Simulation summary

Task: estimate the transition-state theory on RPBE//r2SCAN+rVV10 result for the reaction H* + H* → H2(g) (recombinative desorption) at neighbouring atoms of two dimers in one row (Si-H and Si-H) on H-covered Si₀.₂₅Ge₀.₇₅(001), 2×1 reconstructed (2.51 nm² slab cell) (remark: r2SCAN+rVV10 missed its lab check on barriers; one random arrangement of the alloy).
Answer: decadic logarithm of the kinetic constant for passing over the barrier, k in s⁻¹, at 300 °C -4.5, decadic logarithm of the kinetic constant for passing over the barrier, k in s⁻¹, at 400 °C -1.7 and decadic logarithm of the kinetic constant for passing over the barrier, k in s⁻¹, at 500 °C 0.3

Q: What does transition-state theory on rev-vdW-DF2//r2SCAN+rVV10 give for the ligand transfer F* + Hacac → acac* + HF, which hands acac to a top Hf atom (originally bonded to 6 F) on amorphous HfF₄ model (lateral cell area of 1.39 nm²) (remark: r2SCAN+rVV10 missed its lab check on barriers; a higher saddle may lie on the way; one site of one small amorphous model; the products lie above the transition state)?
A: The log10 of the rate coefficient in s⁻¹ for crossing the activation barrier from the adsorbed state, 150 °C is 4.4, the log10 of the rate coefficient in s⁻¹ for crossing the activation barrier from the adsorbed state, 250 °C is 5.9 and the log10 of the rate coefficient in s⁻¹ for crossing the activation barrier from the adsorbed state, 350 °C is 6.9.